Simulation summary

- rhombohedral In4Cu15FeMg4 [R3m]: r2SCAN length of lattice vector a 9.902 Å, c lattice constant 12.12 Å
- (11-20)-oriented rhombohedral In2Zn2O5 surface [R3m], film thickness 5.2 Å: MACE-MPA-0 (machine-learned potential) surface formation energy 0.93 J m-2
- monoclinic Ru3Ca2O8 [C2/m], neutral copper at an interstitial site (Cu(i)), 26-atom cell, μi = μi(pure element): HSE06 (remark: doubtful: it includes the strain energy of another functional's geometry) formation enthalpy 0.06 eV
- HgZnCdSSe2 [P1]: r2SCAN θD^el 200.5 K
- (100)-oriented orthorhombic MgBa2As2 surface [Cmc2_1], film thickness 4.5 Å: HSE06 EA 1.29 eV
- tetragonal Al3CuAg [I4mm]: EAM (force field) bulk elastic modulus 102 GPa
- orthorhombic AlCrSe3 [Cmc2_1], freestanding sheet, N = 2 layers: r2SCAN EA 5.11 eV
- tetragonal MnGdSi [P4/nmm]: HSE06 density of states N(E) averaged over approximately EF ± 0.4 eV 0.460 states/eV per atom, spin polarisation in the vicinity of the Fermi level -18.75 %, largest on-site spin moment 7.332 μB
- BaZn2Ga6 [P4/mmm], Al substituting for Ga (10-fold site), 1 in 24: SOGGA (remark: doubtful: it includes the strain energy of another functional's geometry) ΔE_sub -0.02 eV
- monoclinic IrNb2S6 [C2/m], freestanding sheet, layer count 1: vdW-DF (remark: doubtful) vacuum work function 5.12 eV
- delta-SrSiO3, oxygen-site hydrogen (H(O)) (site 7 of 9), 1 in every 18 substituted: SevenNet-l3i5+D3(BJ) (machine-learned potential) ΔE_sub 5.70 eV
- (110)-oriented tetragonal Ni3Pt2Fe3Mn2 surface [P4mm], film thickness 3.7 Å: r2SCAN (remark: not the ground state) density of states N(E) averaged over approximately EF ± 0.2 eV 0.586 states/eV per atom, largest on-site spin moment 4.397 μB
- orthorhombic Ru3Ba4O10 [Cmce], ruthenium-site bismuth (Bi(Ru)) (site 1 of 2), 1 in every 6 substituted: r2SCAN density of states N(E) averaged over approximately EF ± 0.4 eV 0.256 states/eV per atom, spin polarisation in the vicinity of the Fermi level -66.27 %, net spin magnetisation per cell 9 μB, largest on-site spin moment 1.443 μB
- (001)-oriented orthorhombic CrSbS3 surface [Pnma], film thickness 6.3 Å: HSE12 IP 5.94 eV
- trigonal ZrNa2F6 [P-31m], neutral native zirconium interstitial (Zr(i)), 27 atoms/cell: PBEsol net spin magnetisation per cell 2 μB, largest on-site spin moment 0.556 μB
- PdSeO3 [C2/m], sheet, 1 layer: rVV10 cleaving energy 0.49 J m-2
- BaYBi [I4/mmm]: HSE06 theoretical E_gap 0.00 eV
- monoclinic Pb3Mg2S3Se2 [Cm]: DD-r2SCANH theoretical widest gap in the density of states around EF 1.211 eV, theoretical occupied-unoccupied gap 1.211 eV
- hexagonal W3Ti2N5 [P-6m2]: HISS+SOC density of states N(E) averaged over approximately EF ± 0.4 eV 0.202 states/eV per atom
- tetragonal Nb4Ta3N7 [I4/mmm], nitrogen-site boron (B(N)) (site 4 of 4), with 14.3% boron: r2SCAN density of states N(E) averaged over approximately EF ± 0.4 eV 0.380 states/eV per atom
- tetragonal Hf3Si2 [P4/mbm], hafnium-site iron (Fe(Hf)) (6-fold site), 1 in every 18 substituted: r2SCAN ΔE_sub 2.48 eV
- orthorhombic Zn2AuPd6 [Fmmm]: HSEsol density of states N(E) averaged over approximately EF ± 0.2 eV 0.316 states/eV per atom
- orthorhombic Co5RuWNb [Pmm2], neutral antisite tungsten on the ruthenium sublattice (W(Ru)), 32 atoms/cell: rev-vdW-DF2 density of states N(E) averaged over approximately EF ± 0.4 eV 0.938 states/eV per atom
- ZrSn3SSe7 [P1], neutral Se-on-Sn antisite (site 1 of 3), 24-atom cell, from the pure elements: N12 (remark: doubtful: it includes the strain energy of another functional's geometry) formation enthalpy 1.68 eV
- alpha-Ge3N4, germanium-site niobium (Nb(Ge)) (site 2 of 2), 1 in every 12 substituted: TASK net spin magnetisation per cell 1 μB, largest on-site spin moment 0.763 μB
- tetragonal CdCu2GeSe4, copper-site iron (Fe(Cu)), 1 in every 8 substituted: TPSSh (remark: doubtful: the moment doesn't fit the electron count, so bands are partly filled on this k-mesh) theoretical occupied-unoccupied gap 0.000 eV, net spin magnetisation per cell 3.25 μB, largest on-site spin moment 2.938 μB
- rhombohedral AuLiH2 [R-3m]: rSCAN (remark: doubtful: it includes the strain energy of another functional's geometry) formation energy per atom -0.27 eV per atom
- In2Ga4SeS5 [Cm]: PBE0-1/3 theoretical E_gap 3.23 eV
- monoclinic Ga2Na2SSe3 [C2], neutral gallium vacancy defect (Vac(Ga)), 48 atoms/cell: LDA net spin magnetisation per cell 0.979 μB, largest on-site spin moment 0.159 μB
- monoclinic Zr3N2 [C2/m], zirconium-site hafnium (Hf(Zr)) (site 1 of 2), 1 in every 21 substituted: r2SCAN length of lattice vector a 5.569 Å, b-axis length 9.910 Å, c lattice constant 3.273 Å, mean dopant–neighbour distance over the 4 closest atoms 2.268 Å, relative variation of the volume per atom -0.248 %
- alpha-UB2C, neutral antisite carbon on the boron sublattice (C(B)), 32 atoms/cell: PBEsol avg. 1NN radial relaxation around the defect (+ outward, − inward) -0.060 Å, largest host-atom relaxation distance 0.060 Å
- trigonal TaTiSi [P31m], neutral antisite tantalum on the titanium sublattice (Ta(Ti)), 27 atoms/cell: PBEsol density of states N(E) averaged over approximately EF ± 0.4 eV 0.804 states/eV per atom